HfAu4Ag in C2/m; DFT (PBEsol) (remark: doubtful: the cell's symmetry or starting geometry may have kept it from a lower structure); β of the conventional cell 90.29 °
Ta2Zr2CN in P2/m; DFT (PBEsol) (remark: doubtful); β of the conventional cell 90.29 °
Zr4Te4SSe3 in Cm; rVV10 (remark: doubtful); β of the conventional cell 91.66 °
CoCuS2 in P2_1/m; DFT (r2SCAN) (remark: doubtful); β of the conventional cell 106.5 °